Calculated properties

We ran HISS on AgTl2CrCl6 (C2/m) and found that its maximum local spin moment is 2.878 μ_B.
We ran N12 on Ca2Y4Au4ZnAgIn6 (Imm2) and found that its volume is 22.4 A^3/atom.
When a Gd_Ba center (site 1 of 2) in barium titanate (BaTiO3) (C222_1) (1 in 6) is calculated with HSE06 (remark: doubtful), the total spin moment per cell is 6.5 μ_B and the maximum local spin moment is 6.945 μ_B.
We ran PBEsol on Ta6PdRhPt4 (I4/mmm) and found that its volume is 15.8 A^3/atom.
We ran r2SCAN on the (110) surface of ScTiO (P4/nmm) (8.9 Å film) and found that its density of electronic states g(E) within roughly 0.2 eV on either side of the Fermi level is 0.793 states/eV per atom.
We ran HSE06 on the In3GaAs4(11-20) surface (P3m1) (10.5 Å film) (remark: doubtful: the run may have ended in a false, metastable or unconverged electronic or spin state) and found that its electron affinity (EA) is 3.85 eV.
We ran r2SCAN on the Hf4GeSi(100) surface (I422) (6.5 Å film) and found that its workfunction is 2.96 eV.
We ran HSEsol on a neutral Co vacancy in ZrWCoSi2 (I-4m2) (25-atom cell) and found that its density of electronic states g(E) within roughly 0.4 eV on either side of the Fermi level is 0.408 states/eV per atom, its spin polarisation in the vicinity of the Fermi level is 9.32 %, its total spin moment per cell is 9.359 μ_B and its maximum local spin moment is 1.827 μ_B.